Calculated properties

Task: estimate the r²SCAN+rVV10 result for TlNbI₃Br₂Cl (P1).
Answer: K_0 11 GPa

Q: What does r2SCAN give for TiWB₂ (Amm2)?
A: The K_0 is 294 GPa.

Task: estimate the r2SCAN result for CaBi₆S₄ (R3̄m).
Answer: K_0 27 GPa

Task: estimate the r2SCAN result for CaPt₃O₇ (R3̄).
Answer: K_0 89 GPa

Q: What does r²SCAN+rVV10 give for CuCrSe₂ (R3m)?
A: The K_0 is 87 GPa.

Task: estimate the r2SCAN result for MgB₂N₂ (R3̄m).
Answer: K_0 259 GPa

Q: What does r²SCAN+rVV10 give for Na₄CdP₂ (Cc)?
A: The K_0 is 37 GPa.

Task: estimate the r2SCAN result for RbAsP₂O₇ (P1̄).
Answer: K_0 19 GPa

Task: estimate the r²SCAN+U result for MnPdO4 (P21212).
Answer: K_0 220 GPa

Q: What does r2SCAN give for Na₄Ag₃Al₁₀Si₄ (P4/nmm)?
A: The K_0 is 55 GPa.

Task: estimate the r²SCAN+rVV10 result for Ca₂ZrSnN₄ (R3̄m).
Answer: K_0 170 GPa

Q: What does r2SCAN give for Ba₂Sc₂O₅ (P4/mmm)?
A: The K_0 is 116 GPa.